Simulation summary

Calculations on CoBaSeSO8 in Cm, No. 8 with PBEsol+SOC (remark: doubtful: it includes the strain energy of another functional's geometry) yield an E_mix (ref. BaCoS2O8 and BaCoSe2O8, both C2/m) of 3.991 meV/atom.